Simulation summary

| formula | method | electric dipole moment [D] |
|---|---|---|
| gaseous Pt(SiCl2CH3)(CH3)2Cp | ωB97X-D3(BJ) | 3.05 |